| formula | theory | remark | thermochemical threshold energy at 0 K [eV] |
|---|---|---|---|
| gas-phase ion-pair formation e⁻ + TaCl5(NHMe2) → TaCl4(NHMe2)⁺ + Cl⁻ + e⁻ | B2GP-PLYP-D3(BJ)//ωB97X-D3(BJ) | not checked against measurements | 6.73 |
| gas-phase ion-pair formation e⁻ + SiH(NMe2)3 → SiH(NMe2)2⁺ + NMe2⁻ + e⁻ | B2GP-PLYP-D3(BJ)//ωB97X-D3(BJ) | not checked against measurements | 8.98 |
| gas-phase dissociative ionization e⁻ + Ta(OEt)4 → Ta(OEt)3 + OEt⁺ (rearranged) + 2 e⁻ | r²SCAN-D4//ωB97X-D3(BJ) | not checked against measurements | 10.35 |
| the gas-phase ion-pair formation e⁻ + Zn(OSiH3) → Zn⁺ + SiH3O⁻ + e⁻ | r²SCAN-D4//ωB97X-D3(BJ) | not checked against measurements | 8.45 |